Na4WSe4S in P-1, triclinic by r2SCAN -> volume 28.3 Å³ per atom
In2SiS5 in C2/m, monoclinic, no spin by r²SCAN+rVV10 -> volume 22.4 Å³ per atom
YRu3P4 in P-6m2, hexagonal by r²SCAN+rVV10 -> density 6.77 g/cm³, energy above competing phases 317 meV/atom, cohesive energy 5.49 eV/atom, states at Fermi level 0.56 per eV per atom
Ru3Ge in P2_1, monoclinic by r2SCAN -> energy of formation -0.10 eV per atom
PrZrCl7 in P-1, triclinic by r²SCAN+rVV10 -> density 2.85 g/cm³, energy above competing phases 62 meV/atom
CoHf2Se6 in P-31m, trigonal by r²SCAN+rVV10 -> energy of formation -1.02 eV per atom
CuHgPCl in P21/c by r²SCAN+rVV10 -> energy of formation -0.38 eV per atom
VNi9In2 in P4/mmm, tetragonal by r2SCAN -> shear modulus 70 GPa, Young's modulus 185 GPa
Cs2ErInBr2Cl4 in P4/mnc, tetragonal by HSE06 (remark: 4f levels left out) -> calculated band gap 4.16 eV
Ag2Ir2O5 in Cmcm, orthorhombic by r2SCAN -> largest atomic moment 0.40 μB, magnetisation 0.00 T, lead of parallel spins over the best other order -1 meV per magnetic atom
La4GdO7 in Cm by r2SCAN (remark: the magnetic order is undecided) -> net moment 0.00 μB per atom
Pd5Hg3Cd5S3 in Pmmm, orthorhombic by r²SCAN+rVV10 -> density 9.98 g/cm³, cohesive energy 2.87 eV/atom, states at Fermi level 0.276 per eV per atom